monoclinic HfO2 (P21/c), Ni on Hf's site, charge -2, spin 1, about C1 symmetry, nucleus: Ni with 4 O at 1.97 to 2.20 Å, part of the defect and with the most spin; HSE (remark: transition-metal guests' couplings missed their lab check; the orbital term is left out, and may be large); dipolar hyperfine parameter T for ⁶¹Ni (A_∥ = A_iso + 2T): 4.07 MHz